crystal & space group & system & theory & remark & result \\
\hline
Ca₃Ga₂O₆ & I4/mmm & holes & HSE06+SOC & - & Seebeck coefficient at 900 K (doping 1e+18 per cm³) 707 μV/K; Seebeck coefficient at 900 K (doping 1e+19 per cm³) 510 μV/K; Seebeck coefficient at 900 K (doping 1e+20 per cm³) 316 μV/K; Seebeck coefficient at 900 K (doping 1e+21 per cm³) 165 μV/K \\
pyrochlore Lu₂Ti₂O₇ & - & conduction electrons & HSE06+SOC & - & Seebeck coefficient at 900 K (doping 1e+18 per cm³) -756 μV/K; Seebeck coefficient at 900 K (doping 1e+19 per cm³) -558 μV/K; Seebeck coefficient at 900 K (doping 1e+20 per cm³) -365 μV/K; Seebeck coefficient at 900 K (doping 1e+21 per cm³) -196 μV/K \\
Nb3TeI7 & P3m1 & holes & r²SCAN+SOC & The undoped crystal's own electrons and holes change the coefficient by 10 μV/K or more up to 10¹⁹ per cm³ at 600 K and up to 10²⁰ at 900 K, and the second set's often at heavier doping and lower temperature too. Those values, of which some even have their sign reversed, hang on the gap, and on giving electrons and holes the same relaxation time. r2SCAN usually makes a gap too narrow. HSE06 gives these bands a gap of 1.08 eV & Seebeck coefficient at 900 K (doping 1e+18 per cm³) -229 μV/K; Seebeck coefficient at 900 K (doping 1e+19 per cm³) -149 μV/K; Seebeck coefficient at 900 K (doping 1e+20 per cm³) 292 μV/K; Seebeck coefficient at 900 K (doping 1e+21 per cm³) 185 μV/K \\
Sr₂Zn₂O₂TeS & P3m1 & conduction electrons & r²SCAN+SOC & The undoped crystal's own electrons and holes change the coefficient by 10 μV/K or more up to 10¹⁸ per cm³ at 900 K, and the second set's often at heavier doping and lower temperature too. Those values hang on the gap, and on giving electrons and holes the same relaxation time. r2SCAN usually makes a gap too narrow. HSE06 gives these bands a gap of 1.30 eV & Seebeck coefficient at 900 K (doping 1e+18 per cm³) -471 μV/K; Seebeck coefficient at 900 K (doping 1e+19 per cm³) -304 μV/K; Seebeck coefficient at 900 K (doping 1e+20 per cm³) -126 μV/K \\
BiTeCl & P6₃mc & conduction electrons & r²SCAN+SOC & The undoped crystal's own electrons and holes change the coefficient by 10 μV/K or more up to 10¹⁸ per cm³ at 900 K, and the second set's often at heavier doping and lower temperature too. Those values hang on the gap, and on giving electrons and holes the same relaxation time. r2SCAN usually makes a gap too narrow. HSE06 gives these bands a gap of 0.78 eV & Seebeck coefficient at 900 K (doping 1e+18 per cm³) -343 μV/K; Seebeck coefficient at 900 K (doping 1e+19 per cm³) -301 μV/K; Seebeck coefficient at 900 K (doping 1e+20 per cm³) -141 μV/K \\
Ca₃Lu₄O₉ & R3 & conduction electrons & r²SCAN+SOC & - & Seebeck coefficient at 900 K (doping 1e+18 per cm³) -531 μV/K; Seebeck coefficient at 900 K (doping 1e+19 per cm³) -335 μV/K; Seebeck coefficient at 900 K (doping 1e+20 per cm³) -154 μV/K \\
In3(BF4)F2 & Cmcm & electrons & HSE06+SOC & - & Seebeck coefficient at 900 K (doping 1e+18 per cm³) -689 μV/K; Seebeck coefficient at 900 K (doping 1e+19 per cm³) -491 μV/K; Seebeck coefficient at 900 K (doping 1e+20 per cm³) -295 μV/K; Seebeck coefficient at 900 K (doping 1e+21 per cm³) -121 μV/K \\
NbO₂I & Pnma & conduction electrons & r²SCAN+SOC & The undoped crystal's own electrons and holes change the coefficient by 10 μV/K or more up to 10¹⁸ per cm³ at 900 K, and the second set's often at heavier doping and lower temperature too. Those values hang on the gap, and on giving electrons and holes the same relaxation time. r2SCAN usually makes a gap too narrow. HSE06 gives these bands a gap of 1.67 eV & Seebeck coefficient at 900 K (doping 1e+18 per cm³) -629 μV/K; Seebeck coefficient at 900 K (doping 1e+19 per cm³) -520 μV/K; Seebeck coefficient at 900 K (doping 1e+20 per cm³) -330 μV/K; Seebeck coefficient at 900 K (doping 1e+21 per cm³) -168 μV/K \\
half-Heusler TaFeSb & F4̄3m & conduction electrons & r²SCAN+SOC & The undoped crystal's own electrons and holes change the coefficient by 10 μV/K or more up to 10¹⁸ per cm³ at 900 K, and the second set's often at heavier doping and lower temperature too. Those values hang on the gap, and on giving electrons and holes the same relaxation time. HSE06 gives these bands a gap of 1.57 eV & Seebeck coefficient at 900 K (doping 1e+18 per cm³) -516 μV/K; Seebeck coefficient at 900 K (doping 1e+19 per cm³) -436 μV/K; Seebeck coefficient at 900 K (doping 1e+20 per cm³) -249 μV/K; Seebeck coefficient at 900 K (doping 1e+21 per cm³) -123 μV/K \\
NaLa(SO4)2 & P-1 & holes & HSE06+SOC & The holes are so heavy that they may hop rather than move in bands, which the calculation assumes & Seebeck coefficient at 900 K (doping 1e+18 per cm³) 798 μV/K; Seebeck coefficient at 900 K (doping 1e+19 per cm³) 600 μV/K; Seebeck coefficient at 900 K (doping 1e+20 per cm³) 401 μV/K; Seebeck coefficient at 900 K (doping 1e+21 per cm³) 201 μV/K \\
Ca₂Bi₂O₂S₃ & C2/m & holes & r²SCAN+SOC & - & Seebeck coefficient at 900 K (doping 1e+18 per cm³) 651 μV/K; Seebeck coefficient at 900 K (doping 1e+19 per cm³) 454 μV/K; Seebeck coefficient at 900 K (doping 1e+20 per cm³) 262 μV/K; Seebeck coefficient at 900 K (doping 1e+21 per cm³) 112 μV/K \\
ε-CoSi & - & conduction electrons & r²SCAN+SOC & The undoped crystal's own electrons and holes change the coefficient by 10 μV/K or more up to 10²⁰ per cm³ at 300 K, up to 10²¹ at 600 K and up to 10²¹ at 900 K, and the second set's often at heavier doping and lower temperature too. Those values, of which some even have their sign reversed, hang on the overlap, and on giving electrons and holes the same relaxation time. HSE06 gives these bands no gap & Seebeck coefficient at 900 K (doping 1e+18 per cm³) -33 μV/K; Seebeck coefficient at 900 K (doping 1e+19 per cm³) -33 μV/K; Seebeck coefficient at 900 K (doping 1e+20 per cm³) -38 μV/K; Seebeck coefficient at 900 K (doping 1e+21 per cm³) -73 μV/K \\
Bi2Ti4O11 & C2/c & electrons & r²SCAN+SOC & - & Seebeck coefficient at 900 K (doping 1e+18 per cm³) -725 μV/K; Seebeck coefficient at 900 K (doping 1e+19 per cm³) -527 μV/K; Seebeck coefficient at 900 K (doping 1e+20 per cm³) -330 μV/K; Seebeck coefficient at 900 K (doping 1e+21 per cm³) -139 μV/K \\
ordered In₀.₂₅Al₀.₇₅As & P4̄3m & holes & r²SCAN+SOC & - & Seebeck coefficient at 900 K (doping 1e+18 per cm³) 692 μV/K; Seebeck coefficient at 900 K (doping 1e+19 per cm³) 494 μV/K; Seebeck coefficient at 900 K (doping 1e+20 per cm³) 301 μV/K; Seebeck coefficient at 900 K (doping 1e+21 per cm³) 139 μV/K \\
Ca3MgO4 & Pmmm & holes & r²SCAN+SOC & - & Seebeck coefficient at 900 K (doping 1e+18 per cm³) 812 μV/K; Seebeck coefficient at 900 K (doping 1e+19 per cm³) 613 μV/K; Seebeck coefficient at 900 K (doping 1e+20 per cm³) 416 μV/K; Seebeck coefficient at 900 K (doping 1e+21 per cm³) 226 μV/K \\
La₂AgCuO₂S₂ & P4̄m2 & holes & HSE06+SOC & - & Seebeck coefficient at 900 K (doping 1e+18 per cm³) 719 μV/K; Seebeck coefficient at 900 K (doping 1e+19 per cm³) 521 μV/K; Seebeck coefficient at 900 K (doping 1e+20 per cm³) 324 μV/K; Seebeck coefficient at 900 K (doping 1e+21 per cm³) 143 μV/K \\
Ag₅AsSe₄ & P1 & holes & r²SCAN+SOC & The undoped crystal's own electrons and holes change the coefficient by 10 μV/K or more up to 10¹⁸ per cm³ at 900 K, and the second set's often at heavier doping and lower temperature too. Those values hang on the gap, and on giving electrons and holes the same relaxation time. r2SCAN usually makes a gap too narrow. HSE06 gives these bands a gap of 1.52 eV & Seebeck coefficient at 900 K (doping 1e+18 per cm³) 522 μV/K; Seebeck coefficient at 900 K (doping 1e+19 per cm³) 480 μV/K; Seebeck coefficient at 900 K (doping 1e+20 per cm³) 286 μV/K; Seebeck coefficient at 900 K (doping 1e+21 per cm³) 110 μV/K \\
Y(SeO₃)F & P2₁/c & conduction electrons & r²SCAN+SOC & - & Seebeck coefficient at 900 K (doping 1e+18 per cm³) -770 μV/K; Seebeck coefficient at 900 K (doping 1e+19 per cm³) -572 μV/K; Seebeck coefficient at 900 K (doping 1e+20 per cm³) -374 μV/K; Seebeck coefficient at 900 K (doping 1e+21 per cm³) -182 μV/K \\
Cu2Al2SeS3 & C2 & electrons & r²SCAN+SOC & - & Seebeck coefficient at 900 K (doping 1e+18 per cm³) -546 μV/K; Seebeck coefficient at 900 K (doping 1e+19 per cm³) -354 μV/K; Seebeck coefficient at 900 K (doping 1e+20 per cm³) -197 μV/K; Seebeck coefficient at 900 K (doping 1e+21 per cm³) -87 μV/K \\
NdSeF & P4/nmm & holes & HSE06 & - & Seebeck coefficient at 900 K (doping 1e+18 per cm³) 674 μV/K; Seebeck coefficient at 900 K (doping 1e+19 per cm³) 476 μV/K; Seebeck coefficient at 900 K (doping 1e+20 per cm³) 280 μV/K; Seebeck coefficient at 900 K (doping 1e+21 per cm³) 108 μV/K \\
LiNbO3-type ZnTiO₃ & R3c & holes & HSE06+SOC & - & Seebeck coefficient at 900 K (doping 1e+18 per cm³) 843 μV/K; Seebeck coefficient at 900 K (doping 1e+19 per cm³) 645 μV/K; Seebeck coefficient at 900 K (doping 1e+20 per cm³) 447 μV/K; Seebeck coefficient at 900 K (doping 1e+21 per cm³) 257 μV/K \\
AgAsTeO₆ & P3̄1c & holes & r²SCAN+SOC & The undoped crystal's own electrons and holes change the coefficient by 10 μV/K or more up to 10¹⁸ per cm³ at 600 K and up to 10¹⁹ at 900 K, and the second set's often at heavier doping and lower temperature too. Those values, of which some even have their sign reversed, hang on the gap, and on giving electrons and holes the same relaxation time. r2SCAN usually makes a gap too narrow. HSE06 gives these bands a gap of 2.06 eV & Seebeck coefficient at 900 K (doping 1e+18 per cm³) -233 μV/K; Seebeck coefficient at 900 K (doping 1e+19 per cm³) 458 μV/K; Seebeck coefficient at 900 K (doping 1e+20 per cm³) 438 μV/K; Seebeck coefficient at 900 K (doping 1e+21 per cm³) 240 μV/K \\
AlPSe2S2 & P222 & electrons & r²SCAN+SOC & - & Seebeck coefficient at 900 K (doping 1e+18 per cm³) -707 μV/K; Seebeck coefficient at 900 K (doping 1e+19 per cm³) -508 μV/K; Seebeck coefficient at 900 K (doping 1e+20 per cm³) -312 μV/K; Seebeck coefficient at 900 K (doping 1e+21 per cm³) -122 μV/K \\
chalcopyrite CdSnAs₂ & - & holes & HSE06+SOC & - & Seebeck coefficient at 900 K (doping 1e+18 per cm³) -78 μV/K; Seebeck coefficient at 900 K (doping 1e+19 per cm³) 299 μV/K; Seebeck coefficient at 900 K (doping 1e+20 per cm³) 231 μV/K; Seebeck coefficient at 900 K (doping 1e+21 per cm³) 104 μV/K \\
SrPdTeO6 & P312 & holes & HSE06+SOC & - & Seebeck coefficient at 900 K (doping 1e+18 per cm³) 809 μV/K; Seebeck coefficient at 900 K (doping 1e+19 per cm³) 611 μV/K; Seebeck coefficient at 900 K (doping 1e+20 per cm³) 413 μV/K; Seebeck coefficient at 900 K (doping 1e+21 per cm³) 222 μV/K \\
CuPO3 & R-3 & electrons & r²SCAN+SOC & - & Seebeck coefficient at 900 K (doping 1e+18 per cm³) -626 μV/K; Seebeck coefficient at 900 K (doping 1e+19 per cm³) -428 μV/K; Seebeck coefficient at 900 K (doping 1e+20 per cm³) -234 μV/K; Seebeck coefficient at 900 K (doping 1e+21 per cm³) -65 μV/K \\
Ba₃WO₆ & P1̄ & conduction electrons & HSE06+SOC & - & Seebeck coefficient at 900 K (doping 1e+18 per cm³) -707 μV/K; Seebeck coefficient at 900 K (doping 1e+19 per cm³) -509 μV/K; Seebeck coefficient at 900 K (doping 1e+20 per cm³) -313 μV/K; Seebeck coefficient at 900 K (doping 1e+21 per cm³) -134 μV/K \\
PtSe₂ & R3̄m & conduction electrons & HSE06+SOC & - & Seebeck coefficient at 900 K (doping 1e+18 per cm³) -189 μV/K; Seebeck coefficient at 900 K (doping 1e+19 per cm³) -296 μV/K; Seebeck coefficient at 900 K (doping 1e+20 per cm³) -320 μV/K; Seebeck coefficient at 900 K (doping 1e+21 per cm³) -148 μV/K \\
CsYZnSe₃ & Cmcm & conduction electrons & HSE06+SOC & - & Seebeck coefficient at 900 K (doping 1e+18 per cm³) -635 μV/K; Seebeck coefficient at 900 K (doping 1e+19 per cm³) -437 μV/K; Seebeck coefficient at 900 K (doping 1e+20 per cm³) -244 μV/K; Seebeck coefficient at 900 K (doping 1e+21 per cm³) -90 μV/K \\
HoP₅ & P2₁/m & holes & r²SCAN+SOC & The undoped crystal's own electrons and holes change the coefficient by 10 μV/K or more up to 10¹⁹ per cm³ at 600 K and up to 10²⁰ at 900 K, and the second set's often at heavier doping and lower temperature too. Those values, of which some even have their sign reversed, hang on the gap, and on giving electrons and holes the same relaxation time. r2SCAN usually makes a gap too narrow. In the DFT code and without spin-orbit coupling, HSE06 gives these bands a gap of 0.67 eV & Seebeck coefficient at 900 K (doping 1e+18 per cm³) -100 μV/K; Seebeck coefficient at 900 K (doping 1e+19 per cm³) 0 μV/K; Seebeck coefficient at 900 K (doping 1e+20 per cm³) 240 μV/K; Seebeck coefficient at 900 K (doping 1e+21 per cm³) 123 μV/K \\
Ga2Se2S & Cc & electrons & r²SCAN+SOC & - & Seebeck coefficient at 900 K (doping 1e+18 per cm³) -464 μV/K; Seebeck coefficient at 900 K (doping 1e+19 per cm³) -272 μV/K; Seebeck coefficient at 900 K (doping 1e+20 per cm³) -132 μV/K \\
Ag₂ZnO₄ & I4₁/a & holes & HSE06+SOC & - & Seebeck coefficient at 900 K (doping 1e+18 per cm³) 823 μV/K; Seebeck coefficient at 900 K (doping 1e+19 per cm³) 625 μV/K; Seebeck coefficient at 900 K (doping 1e+20 per cm³) 426 μV/K; Seebeck coefficient at 900 K (doping 1e+21 per cm³) 228 μV/K \\